First-principles data

cristobalite-like germanium(IV) selenide (No. 122), Sn-on-Ge substitution (Sn_{Ge}) by r²SCAN+rVV10 -> Sn–Se nearest-neighbour bond length for charge -2 2.69 angstrom, Sn off-site displacement, q = -2 0.55 angstrom
zinc-blende ZnSe (F-43m), Sn on Se's site by HSE -> Sn–Se nearest-neighbour bond length for charge +4 2.74 angstrom, Sn off-site displacement, q = +4 1.73 angstrom, Sn–Se nearest-neighbour bond length for charge +3 2.80 angstrom, Sn off-site displacement, q = +3 1.26 angstrom, Sn–Zn nearest-neighbour bond length for charge +1 2.56 angstrom, Sn off-site displacement, q = +1 0.29 angstrom
2H-tungsten(IV) selenide, Sn-on-W substitution (Sn_{W}) by r²SCAN+rVV10 (remark: this charge state isn't settled) -> Sn–Se nearest-neighbour bond length for charge 0 2.64 angstrom, Sn off-site displacement, q = 0 0.06 angstrom